Calculated properties

| crystal | system | theory | remark | result |
|---|---|---|---|---|
| aqueous F⁻/NH4⁺ cleavage of the Ge–Ge bond in Ge(GeH3)2(OH)–GeH3, a cluster model for germanium | 3 further explicit waters, etchant at 1 mol/L, its parts already together, direct path with no adduct | ωB97M-V/SMD//B3LYP-D4 | this method missed its lab check; no saddle was found, so a constrained structure stands in for it | electronic energy of the first transition state relative to the separated reactants (Ge-F forms and Ge-Ge breaks) 52.9 kJ/mol |
| aqueous cleavage of the Sn-O bond of Sn(OH)3-OGa(OH)2(H2O) (a cluster model of an oxide of In, Ga, Zn or Sn, such as IGZO or ITO) by H2O2 (keeping its O-O bond) | 3 further explicit waters, etchant at 1 mol/L, a path on which the metal first binds the new group | ωB97M-V/SMD//B3LYP-D4 | this method missed its lab check; includes the metal's uptake of water; the metal may hold too few waters; forms with a further bridge, which can be much lower, were left out | electronic energy of the first transition state (Sn-O bond formation) relative to the separated reactants -122.4 kJ mol⁻¹; first-intermediate electronic energy (after the metal binds a new group other than water, before bond cleavage) referenced to the reactants at infinite separation -139.4 kJ mol⁻¹; electronic energy of TS2 (H transfer) relative to the separated reactants -128.2 kJ mol⁻¹ |